First-principles data

At the DD-PBE0 on HSE06 geometries level, Y on Hf's site next to interstitial Li in monoclinic HfO2 (P21/c) (charge +1, spin 1/2, about C1 symmetry) (remark: a lower, rearranged state exists) shows a total hafnium spin population of -0.03 electrons, a total lithium spin population of 0.00 electrons, a total oxygen spin population of 1.04 electrons and a total yttrium spin population of 0.00 electrons.
At the PBEsol on HSE06 geometries level, N on O's site next to Sr on Hf's site in HfZrO4 (Pc) (polar orthorhombic phase, Hf and Zr in alternate (001) planes, charge +2, spin 1/2, on the O site with 2 Hf and 1 Zr at a mean 2.11 Å, about C1 symmetry) shows a total hafnium spin population of 0.01 electrons, a total nitrogen spin population of 0.50 electrons, a total oxygen spin population of 0.45 electrons, a total strontium spin population of 0.01 electrons and a total zirconium spin population of 0.04 electrons.